Calculated properties

Task: estimate the LDA result for InGaAlP$_{3}$ [#44] (+1.5% biaxial strain in the (001) plane).
Answer: calculated min. direct gap 1.119 eV